According to PBE, Al substituting for Mg (next to 1 S and 3 Te) in Mg3S2Te (P3m1) (1 in 12) (remark: doubtful) has a net spin moment of the cell of 0.214 μB and a largest spin moment on one atom of 0.011 μB.